Calculated properties

* ordered Sn0.3Ge0.4Si0.3 in No. 44, Ga_Sn defect (site 2 of 3), sublattice concentration 1/9: HSE06 calculated largest gap near EF 0.446 eV, calculated E_gap (HOMO-LUMO) 0.000 eV
* SnAl2ZnO6 in No. 146, Zn_Al[0] defect (site 2 of 2), 40 atoms/cell: HSE06 calculated largest gap near EF 4.202 eV, calculated E_gap (HOMO-LUMO) 0.000 eV, total magnetization of the cell 1 Bohr magnetons, max. atomic spin moment ms 0.136 Bohr magnetons
* AlGa3In2Sb6 in No. 115, Tl_In defect, dopant: Tl, 25%: HISS calculated largest gap near EF 0.878 eV, calculated E_gap (HOMO-LUMO) 0.878 eV
* Al3CuAs2Se2 in No. 115, Sb_As defect, sublattice concentration 1/8: HSE06 calculated largest gap near EF 1.826 eV, calculated E_gap (HOMO-LUMO) 1.826 eV
* TlScK2I6 in No. 146, Te_I defect (site 2 of 2), sublattice concentration 1/24: LDA calculated largest gap near EF 1.371 eV, calculated E_gap (HOMO-LUMO) 0.301 eV
* ordered Cd0.5Hg0.5Te, Ga_Hg defect in a sheet, sublattice concentration 1/8: HSE06 calculated largest gap near EF 1.160 eV, calculated E_gap (HOMO-LUMO) 0.000 eV
* Al3GaIn4N8 in No. 6, Vac_In[0] defect (site 3 of 4), 32 atoms/cell: HSE06 calculated largest gap near EF 0.392 eV, calculated E_gap (HOMO-LUMO) 0.262 eV, total magnetization of the cell 3 Bohr magnetons, max. atomic spin moment ms 0.644 Bohr magnetons
* zircon-type lutetium orthovanadate in No. 141, Ti_Lu defect, sublattice concentration 1/6: HSE06 (remark: doubtful) calculated largest gap near EF 2.228 eV [measured: undoped LuVO4 (I41/amd): band gap = 3.8 eV (single crystal)]